First-principles data

Calculations on Al₂GaLuO₆ (R3) with DFT (PBE) yield an electron band mass of 0.37 m_0.